Simulation summary

We ran r2SCAN+rVV10 on the reaction O-AlCl2* + H2 → O-AlHCl* + HCl (co-reactant's ligand exchange; following O-H* + AlCl3 → O-AlCl2* + HCl; the grafted Al is bonded to one O and one OH of the surface) on (101)-oriented alpha-cristobalite SiO2 with a silanol number of 4.9 OH/nm2 (all single silanols) (computational cell spanning 1.63 nm^2) and found that its product bond length r(Al–H) for the newly formed bond is 1.58 angstrom.